{"formula": "CuLuS₂", "sg": "Pnma", "case": "T = 300 K", "xc": "DFT (r2SCAN)", "3rd-order/2nd-order force ratio in percent for thermal displacements with classical statistics": 22, "percent 4-phonon contribution to τ⁻¹ of heat-carrying phonons": 19, "wave-like tunneling share of κL in percent": 9}
{"formula": "Ti₂CrS₆", "sg": "C2/m", "case": "T = 300 K", "xc": "r2SCAN+rVV10", "3rd-order/2nd-order force ratio in percent for thermal displacements with classical statistics": 18, "percent 4-phonon contribution to τ⁻¹ of heat-carrying phonons": 5, "wave-like tunneling share of κL in percent": 2}